formula, symmetry, functional, bulk modulus B0 [GPa]
I6SnV2, R3m, r²SCAN+rVV10, 18
Nb3O6Sc, R-3, r2SCAN meta-GGA, 149